Calculated properties

When Hf2Te3SCl4 in No. 8 is calculated with LDA (remark: doubtful: it includes the strain energy of another functional's geometry), the mixing energy relative to HfS2Cl2 and HfTe2Cl2 in the C2/m structure is -6.413 meV atom⁻¹.